DFT results

Hf3ZrNb2N6 (P3m1, #156), P at the N position (site 2 of 6), 1/18 substitution | DFT-PBE | density of states N(E) averaged over approximately EF ± 0.4 eV 0.367 states/eV per atom
WMoCuAl5 (P4/mmm) | optB86b-vdW | density of states N(E) averaged over approximately EF ± 0.4 eV 0.184 states/eV per atom
TiNb4CN4 (C2/m), neutral C interstitial, 30-atom cell | DFT-PBE | density of states N(E) averaged over approximately EF ± 0.4 eV 0.378 states/eV per atom
LaRu2Cd2B (P4/mmm, #123) | DFT-r2SCAN | density of states N(E) averaged over approximately EF ± 0.4 eV 0.632 states/eV per atom
half-Heusler MnAuSb, Fe at the Mn position, 1/8 substitution | DFT-PBE (remark: not the ground state) | density of states N(E) averaged over approximately EF ± 0.4 eV 0.564 states/eV per atom | spin polarization near the Fermi level -46.76 % | total magnetic moment per cell 35.41 μB | largest on-site spin moment 4.091 μB
Zr3CN2 (P-3m1), Sn substituting for Zr (next to 3 C and 3 N), 1 in 12 | DFT-PBEsol | density of states N(E) averaged over approximately EF ± 0.4 eV 0.312 states/eV per atom
FeCoB2 (Pmn21, #31), neutral vacant Fe site, periodic cell with 32 atoms | DFT-PBEsol | density of states N(E) averaged over approximately EF ± 0.4 eV 0.655 states/eV per atom | spin polarization near the Fermi level -39.60 % | total magnetic moment per cell 6.029 μB | largest on-site spin moment 1.268 μB
SnGe4 (C2/m, #12) | DFT-PBE | density of states N(E) averaged over approximately EF ± 0.4 eV 0.062 states/eV per atom